Computed values

We ran r²SCAN on Lu₃ScS₄ in Pm-3m, cubic and found that its a is 5.330 Å.

We ran r2SCAN+D3(BJ) on Pt₂SSe₃ in Cm, monoclinic and found that its a is 12.23 Å, its cell length b is 3.683 Å, its cell length c is 6.377 Å, its density is 8.927 g cm⁻³, its avg. NN distance rNN is 2.456 Å and its angle β between the conventional lattice vectors a and c is 121.4 deg.

When Cu3Al4 in C2/m is calculated with PBE, the a is 8.822 Å, the cell length b is 2.873 Å, the cell length c is 7.865 Å, the density is 5.005 g cm⁻³, the avg. NN distance rNN is 2.596 Å and the angle β between the conventional lattice vectors a and c is 96.42 deg.

When Al-site Sn (SnAl) in In₃Al₃SbP₂As₃ in P31m, trigonal (1 in 9) is calculated with PBEsol, the a is 7.262 Å, the cell length c is 6.832 Å, the average distance from the impurity site to the 4 nearest atoms is 2.696 Å and the change in cell volume per atom is 1.870 %.

When Zr-site Hf (HfZr) in ZrGeTe in P4/nmm, tetragonal (12.5% Hf) is calculated with PBEsol, the a is 3.844 Å, the cell length c is 8.541 Å, the average distance from the impurity site to the 9 nearest atoms is 2.924 Å and the change in cell volume per atom is -0.152 %.

When As substituting for Se in 1T-PtSe2 in P-3m1 (under +1.6% of biaxial strain in the (0001) plane, 1 in 18) is calculated with PBE+D3(BJ), the a is 3.832 Å, the cell length c is 4.707 Å, the average distance from the impurity site to the 3 nearest atoms is 2.525 Å and the change in cell volume per atom is -0.176 %.

We ran PBE on In substituting for Zn in beta-brass (CuZn) in Pm-3m (1 in 16) and found that its a is 2.977 Å, its average distance from the impurity site to the 8 nearest atoms is 2.662 Å and its change in cell volume per atom is 1.988 %.

We ran PBEsol on C substituting for N (next to 3 Si) in Ge3Si3N8 in P-6 (1 in 16) and found that its a is 7.899 Å, its cell length c is 2.990 Å, its average distance from the impurity site to the 3 nearest atoms is 1.823 Å and its change in cell volume per atom is 1.540 %.

When In₂Ga₂SSe₃ in P3m1, trigonal is calculated with PBE+D3(BJ), the a is 3.852 Å and the cell length c is 16.24 Å.

We ran PBE on a sheet of C and found that its a is 2.465 Å and its vertical distance between the top and bottom atoms is 0.000 Å.

When SrHfSb₂Te₂ in Pmm2, orthorhombic (under -0.75% of biaxial strain in the (100) plane (on the ordered crystal's own axes)) is calculated with PBEsol, the a is 4.193 Å, the cell length b is 4.242 Å and the cell length c is 9.208 Å.

When Cl substituting for O (site 1 of 2) in BaZrO3 in P4/mmm (under +1.5% of biaxial strain in the (001) plane, 5.56% Cl) is calculated with PBE, the a is 4.300 Å, the cell length c is 4.241 Å, the average distance from the impurity site to the 2 nearest atoms is 2.438 Å and the change in cell volume per atom is 0.910 %.